DFT results

| crystal | symmetry | case | functional | theoretical band gap [eV] |
|---|---|---|---|---|
| Ti4InSn | P-6m2 | - | vdW-DF3-opt1 | 0.00 |
| MnP-type ZrTe | - | - | SCAN | 0.00 |
| Sc₆Bi₂SbTe₃ | C2/m | -1.5% biaxial strain in the (001) plane | HSE12s+SOC | 0.00 |
| RbGdTe₂ | R3̄m | - | M05-2X | 4.00 |